Compound  Symmetry  Method  Result
Mn3Au7  C2/m  r2SCAN  V/N 17 Å³/atom
RbAmGeS4  P21  r2SCAN+rVV10  site-projected magnetic moment of Am 5.88 Bohr magnetons